When the etch step (*CH2)SiF(CH3)2 + H2O(g) → *CH3 + SiF(CH3)2(OH)(g) (H2O breaking the last Si-C back bond) on low-cristobalite SiO$_2$(101) carrying 4.9 single silanol (≡Si–OH) sites per nm² (simulation box with 1.63 nm² in-plane area) is calculated with rev-vdW-DF2//r²SCAN+rVV10 (remark: r2SCAN+rVV10 missed its lab check on barriers), the activation barrier (from the adsorbed state) is 2.09 eV, the transition-state energy (relative to the separated reactants) is 1.51 eV and the reverse barrier (from the adsorbed products) is 2.70 eV.